We ran r2SCAN+D3(BJ) on YVGe (P4/nmm) and found that its net magnetic moment is 0.20 μB per atom.
We ran GGA-PBEsol on MnAuO₃ (100) (P2₁/m) (17.8 Å film) (remark: not the ground state) and found that its net magnetic moment is 0.70 μB per atom.
We ran HSE06 on CsNiI₃ (10-10) (P6₃/mmc) (13.7 Å film) (remark: not the ground state) and found that its net magnetic moment is 0.40 μB per atom.
We ran HSE06 on the (100) surface of HfNi8 (I4/mmm) (7.6 Å film) and found that its net magnetic moment is 0.57 μB per atom.
When Mn₄BrClI₁₀ (Imm2) is calculated with rev-vdW-DF2, the net magnetic moment is 1.00 μB per atom.
When Cr₄SnS₈ (001) (F-43m) (15.0 Å film) is calculated with r²SCAN, the net magnetic moment is 0.92 μB per atom.
When Ti₂VIr (Fm-3m) is calculated with GGA-PBEsol, the net magnetic moment is 0.34 μB per atom.
When Mn₃Ni₂ (001) (P4/mmm) (7.6 Å film) is calculated with GGA-PBEsol (remark: doubtful), the net magnetic moment is 1.08 μB per atom.
We ran HSE06 on Pu₂SOF₂ (P-4m2) and found that its net magnetic moment is 1.67 μB per atom.
We ran LDA on VSn₂ (0001) (P6₂22) (12.1 Å film) and found that its net magnetic moment is 0.23 μB per atom.
When Sr4IrO6 (R-3c) is calculated with r²SCAN, the net magnetic moment is 0.09 μB per atom.
When NdZnAsO (P4/nmm) is calculated with PBEsol+SOC, the net magnetic moment is 0.74 μB per atom.
When VSiO₃ (001) (C2/c) (9.9 Å film) is calculated with HSE06 (remark: not the ground state), the net magnetic moment is 0.50 μB per atom.
We ran HSE06 on MgFe₄Rh₅ (110) (P4/mmm) (8.4 Å film) and found that its net magnetic moment is 1.83 μB per atom.
We ran vdW-DF-C09 on Rh₄Co (110) (I4/m) (12.5 Å film) and found that its net magnetic moment is 0.46 μB per atom.
When a film, in (001) orientation, of CaCrO₃ (about 8 Å thick) is calculated with HSE06 (remark: not the ground state), the net magnetic moment is 0.40 μB per atom.